DFT results

HSE06 run on a Si vacancy near the interface of Si2N2O on Si(001), 0.9 Å into the Si from interface 1, at a site bonded to 2 N + 2 Si (remark: one site in one model; a nearby site is lower; a lower state of another sort isn't counted; includes a wider rearrangement of the stack; the carrier is trapped on other atoms nearby; its rebonding leaves an atom further out short of a bond; this method missed its lab check) finished: vertical CTL (0 → -1) referenced to the Si VBM = 1.23 eV, lattice relaxation energy following the vertical 0 → -1 transition = 0.28 eV, vertical CTL (-1 → 0) referenced to the Si VBM = 0.74 eV, lattice relaxation energy following the vertical -1 → 0 transition = 0.22 eV, ΔQ = (Σ mi ΔR_i²)^½ between charge states 0 and -1 = 1.8 amu^½ Å
r²SCAN molecular dynamics run on initially adsorbate-free Cu(111) slab with Br added at an areal density of 6.1 nm⁻², recoil ejection of CuBr from the surface, recoil of 6.232 eV along the outward normal given to the entire CuBr group with the ligands it shares with neighbours, 9 Cu–Cu and 2 Br–Cu surface bonds, Cu 2.03 Å beneath the top atom, cell area 0.66 nm², 0 K, one trajectory finished: magnetic moment summed over the atomic spheres of the CuBr at 20.69 fs = 0.00 Bohr magnetons, magnetic moment summed over the atomic spheres of the CuBr at 36.86 fs = 0.00 Bohr magnetons, magnetic moment summed over the atomic spheres of the CuBr at 59.95 fs = 0.00 Bohr magnetons, magnetic moment summed over the atomic spheres of the CuBr at 81.25 fs = 0.00 Bohr magnetons, magnetic moment summed over the atomic spheres of the CuBr at 106.4 fs = 0.00 Bohr magnetons, magnetic moment summed over the atomic spheres of the CuBr at 131.56 fs = 0.00 Bohr magnetons
ωB97M-V/SMD//B3LYP-D4 run on the first transition state in the aqueous oxidation of the Si-H bond of SiH(OH)2-H by HO2⁻, 3 further explicit waters, etchant at 1 mol/L, multistep oxidation; at this point: Si-O forms finished: Wiberg index of the scissile Si–H bond to the leaving group = 0.82, intrinsic atomic orbital (IAO) charge on the Si center = 1.35 e, IAO charge on the leaving H = -0.25 e, Si-O WBO (bond being formed) = 0.22
ωB97X-D3(BJ) run on the gas-phase ligand exchange SiH(N(CH3)2)3 + SiH2Cl2 → SiCl(N(CH3)2)3 + SiH3Cl finished: r(Si–H) of the reacting bond in the first reactant = 1.49 Å, Mayer bond order in reactant 1 of the Si–H bond involved in the reaction = 0.97, q(Si) (Hirshfeld, reactant 1) = 0.41 e, Si–Cl bond length (reacting bond, second reactant) = 2.04 Å, BO_Mayer(Si–Cl) of the reacting bond in reactant 2 = 1.18, net atomic charge of Si in the second reactant from Hirshfeld analysis = 0.35 e
RPBE run on regular network Zn-O bond near the interface of a-In3GaZn2O8 with an a-Al2O3 overlayer, 0.6 Å into the amorphous In3GaZn2O8 from interface 2, total charge 0, reaction: Zn-O + H2 → Zn-H + H-O (remark: one path at one site in one model; may include a change elsewhere in the stack; the top is that of the reactants' approach, before the bond breaks; the reactants have a lower arrangement; not checked against measurements) finished: energy barrier from the initial state to the transition state = 0.19 eV
r²SCAN+rVV10 run on hydroxylated (-111)-oriented monoclinic HfO2 surface with 2.3 × 10¹⁴ terminal and 2.3 × 10¹⁴ bridging OH per cm², band of the bend of OH bonded to two Hf (the highest in wavenumber of 4 such; one mode per cell) at the reacting site before the step O-H* + O-MoO2Cl* → (O)2MoO2* + HCl (earlier: MoO2Cl2 binds at O-H and loses Cl as HCl), 1.3 nm² per periodic cell (remark: not checked against measurements; other bonds also changed, which the equation doesn't show) finished: out-of-plane IR intensity per cell = 0.5 km/mol
r²SCAN+rVV10 run on amorphous SiO_x (x = 1.75) in a supercell of composition Si40O70, reaction Si-Si + NH3 → Si-NH2 + H-Si of one molecule with one Si-Si bond, one 2.37 Å bond screened for low saddle-point energy, nearest neighbours 3 O plus 1 Si for the attacked Si and 3 O plus 1 Si for the leaving Si, whose remaining bonds lie 107°, 110° and 112° from this one (remark: the glass is a bond-switching model) finished: calculated band gap at Γ of the host cell before the molecule is added = 4.81 eV, calculated Γ-point band gap of the supercell in the pre-reaction complex = 4.84 eV, calculated Γ-point band gap of the cell at the transition state = 3.16 eV, calculated Γ-point band gap of the product supercell = 4.95 eV
r²SCAN ΔSCF on r²SCAN+rVV10 geometries run on clean (110) surface of tungsten, Cl atom (in Cl2Nb; bonded to Nb, and to W of the surface; one of 2 alike) of reacted NbCl5 (split into Cl2Nb (on W) and 3 × Cl (on W)), 0.88 nm⁻² coverage (remark: not checked against measurements; other products may be lower) finished: ΔEB(Cl 2p3/2) + Φ(adsorbate-free surface), relative to the average over 5 Cl bonded to Nb in gaseous NbCl5 = -1.83 eV, initial-state part of the Cl 2p3/2 shift (relative to Cl bonded to Nb in gaseous NbCl5, a mean over 5 such atoms, after adding the adsorbate-free surface's work function) = 0.33 eV, final-state (screening) part of the Cl 2p3/2 shift (relative to Cl bonded to Nb in gaseous NbCl5, a mean over 5 such atoms, after adding the adsorbate-free surface's work function) = -2.16 eV
r²SCAN+rVV10 run on short-circuited Mo(110)/Pca2_1-Hf0.5Zr0.5O2(001)/Mo(110) heterostructure, 8 cation planes thick, ordered alloy, bcc Mo strained to fit the film, single domain, polarization counted from cubic fluorite, with In in place of all the outermost cations and 1/2 O removed for each outermost cation at its top interface, polarized away from the top interface (remark: not checked against measurements; an interface reacted) finished: electric field across the film thickness (negative when opposing the polarisation) = -10.8 MV/cm
LC-ωPBE-D3(BJ)/SMD//B3LYP-D4 run on the aqueous cleavage of the Ge-Si bond of GeH3-SiH3 (a cluster model of SiGe) by HF2⁻ with NH4⁺, 3 further explicit waters, etchant at 1 mol/L, its parts already together, direct path with no adduct (remark: this method missed its lab check) finished: G(reactant complex) − G(separated reactants) at 25 °C = 30.6 kJ/mol, activation free energy with respect to the isolated reactants at 25 °C (Ge–Si scission with Ge–F formation and H transfer) = 172.0 kJ/mol, product-complex free energy at 25 °C, referenced to the free reactants = 21.2 kJ/mol
rev-vdW-DF2 run on atomic Cl adsorbate on the Si termination of Mo3Si(110) after preadsorption of N to an areal density of 14.8 atoms/nm², slab cell with a surface area of 1.35 nm² (remark: this method missed its lab check on clean surfaces; the surface itself rearranges; the layer rearranges into a lower form than its reference; the layer has a lower arrangement that the search missed; may include a further rebuilding of the surface) finished: chemisorption or physisorption energy (negative if bound) = -3.99 eV
transition-state theory on RPBE with rev-vdW-DF2's prefactor run on isolated Ni adatom on the bare RuO2(110) surface (remark: the same calculation in r2SCAN+rVV10 missed its lab check on barriers; the slab's magnetism may be an artefact) finished: hopping rate per path in the second easiest direction at 25 °C = 2.4e-09 s⁻¹, hopping rate per path in the second easiest direction at 100 °C = 6.1e-05 s⁻¹, hopping rate per path in the second easiest direction at 250 °C = 6.6 s⁻¹, hopping rate per path in the second easiest direction at 400 °C = 4100 s⁻¹